RhCl(CO)2 + HF → RhHClF(CO)2 (gas phase, oxidative addition) by ωB97X-D3(BJ) → q_Hirshfeld(Rh) in the first reactant 0.27 e, bond distance d(F–H) (reactant 2, reacting bond) 0.93 Å, Mayer bond index for the F-H bond that reacts in the second reactant 0.97, Hirshfeld charge on F in the second reactant -0.22 e